Calculated properties

r²SCAN gives a (111)-oriented cubic NiIrCuGa surface (F-43m, No. 216) (terminated by Ga over Ir and, on the other side, terminated by Ni over Cu) a surface energy averaged over both terminations of 2.13 J/m^2 and a mean direction-averaged surface stress (tensile positive) of 1.1 N/m. r²SCAN gives a (111)-oriented cubic Au4Al surface (P2_13, No. 198) (terminated by 3 Au over 3 Au and Al and, on the other side, terminated by 3 Au over 3 Au and 3 Al) a surface energy averaged over both terminations of 0.91 J/m^2 and a mean direction-averaged surface stress (tensile positive) of 1.7 N/m.